At the r²SCAN on r²SCAN+rVV10 geometries level, a surface Ru atom (bonded to 9 Ru, and to I and Ti of the adsorbate; 1.1 Å below the adsorbate-free surface's top heavy atom; one of 2 alike) beside intact adsorbed TiI4 on Ru(0001) surface with a 1/4 ML p(2×2) oxygen adlayer in hcp hollow sites (0.99 nm⁻² coverage) (remark: partly dissociated, with a bond stretched by over 18%; at best metastable, as a reacted form is lower; a bond of the surface opens) shows a Bader atomic charge q(Ru) in the electronic ground state of -0.06 e and a net Bader charge of the core-ionized ruthenium atom, core-hole charge included of -0.33 e.